DFT results

Sn3N4 (tin nitride) [P31c, no. 159], uniaxial [1-100] strain of -2.4% by SevenNet-l3i5 (machine-learned potential) → volume per atom 17.4 A^3/atom
Eu-Ga-Al compound Eu2GaAl3 [R-3m, no. 166], biaxially strained by -1.5% in the (0001) plane by PBEsol → unit cell dimension a 5.491 angstrom, cell length c 13.90 angstrom, density 6.240 g cm⁻³, average nearest-neighbor distance ⟨dNN⟩ 2.913 angstrom, smallest first-neighbour distance of europium 3.219 angstrom, distance from europium to the furthest atom in its first coordination sphere 3.522 angstrom
H12CuGeN2O6 [P-1, no. 2] by rev-vdW-DF2 → magnetic moment per atom 0.05 Bohr magnetons per atom
Sn3Ge5 (tin germanide) [P-43m, no. 215], at the lattice parameters of Sn3Si5 by r2SCAN → theoretical electronic band gap 0.00 eV
W5MoN6 (tungsten molybdenum nitride) [Imm2, no. 44], +4.5% biaxial strain in (001), no Poisson relaxation by r2SCAN → density of electronic states g(E) within roughly 0.4 eV on either side of the Fermi level 0.371 states/eV per atom, strain energy 95.50 meV/atom, mean biaxial stress (tension positive) 27.68 GPa
MnSbO3 [C2/c, no. 15], spin polarization neglected by PBE → volume per atom 11.4 A^3/atom
Ga2AlSb2As [P3m1, no. 156] by PET-OMAD-S (machine-learned potential) → second-order elastic constant C44 25.51 GPa
W3VS5Se3 [P3m1, no. 156] by optB86b-vdW → density of electronic states g(E) within roughly 0.4 eV on either side of the Fermi level 0.170 states/eV per atom, spin polarisation in the vicinity of the Fermi level -16.66 %, largest local spin magnetic moment μ_spin 0.685 μB
PrNi2Sb2 (praseodymium nickel antimonide) [I4/mmm, no. 139] by r2SCAN+rVV10 (remark: not the ground state) → density of electronic states g(E) within roughly 0.2 eV on either side of the Fermi level 1.348 states/eV per atom, spin polarisation in the vicinity of the Fermi level 67.99 %, largest local spin magnetic moment μ_spin 2.363 μB
MnIn2TiO6 (manganese indium titanium oxide) [P-6m2, no. 187] by LDA → ΔHf -2.25 eV per atom
TeSe3 [P4/mmm, no. 123], uniaxial [001] strain of -0.8% by r2SCAN+D3(BJ) → average electron speed at the Fermi level 13.03 10⁵ m/s, strain energy 0.951 meV/atom, uniaxial tensile stress (negative in compression) -1.149 GPa
Mo2PS2 [R-3m, no. 166], P = 4.5 GPa by PBE+D3(BJ) → relative volume change -4.774 %
Au3Sb4Sn2 [P-3m1, no. 164] by PBEsol → density of electronic states g(E) within roughly 0.2 eV on either side of the Fermi level 0.387 states/eV per atom
VPbO4 (vanadium lead oxide) [Cmmm, no. 65], at the lattice parameters of VSnO4 by PBEsol → theoretical electronic band gap 0.00 eV
D022 TiAl3 [I4/mmm], at 3 GPa by EAM (force field) (remark: doubtful: it relaxed to a cell whose proportions differ from the given one's by over 8%) → volume per atom 16.3 A^3/atom
Ru-Fe-Pt compound RuFe2Pt [P4/mmm, no. 123], biaxially strained by +0.5% in the (001) plane by PET-OMat-S (machine-learned potential) → volume per atom 13.2 A^3/atom